PdPt3Se4S4 (P-1) was studied in TPSS (remark: doubtful: it includes the strain energy of another functional's geometry), where its energy of mixing from PdSeS and PtSeS in the P21/c structure equals -1.830 meV/atom.

Within LDA, PdPtSe₂S₂ (No. 2) (remark: doubtful: it includes the strain energy of another functional's geometry) is found to have an energy of mixing from PdSeS and PtSeS in the P21/c structure of 1.412 meV/atom.